First-principles data

crystal & space group & lab value & theory & result \\
\hline
barite-type RbClO4 & - & refractive index = 1.4701 (at 589 nm) & r2SCAN shifted to the HSE06 gap & refractive index for 589 nm light polarised parallel to the a-axis 1.56; index of refraction for b-polarized light (589 nm) 1.55; nc(589 nm) 1.55 \\
Cu2MnSiS4 & I-42m & - & r2SCAN shifted to the HSE06 gap & refractive index for 589 nm light polarised normal to the c axis 2.63; nc(589 nm) 2.66 \\
La5AgTi2O7S5 & Pnma & - & r2SCAN shifted to the HSE06 gap & refractive index for 589 nm light polarised parallel to the a-axis 2.51; index of refraction for b-polarized light (589 nm) 2.52; nc(589 nm) 2.57 \\
TmHIBr & R3m & - & r2SCAN+rVV10 shifted to the HSE06 gap & refractive index for 589 nm light polarised normal to the c axis 2.33; nc(589 nm) 2.26 \\